DFT results

Q: What does rigid-ion Morse (force field) give for CaSnO3 (space group R-3) (+2% biaxial strain in the (0001) plane, other dimensions held)?
A: The energy relative to the unstrained structure is 11.40 meV atom⁻¹ and the mean in-plane stress (negative in compression) is 6.536 GPa.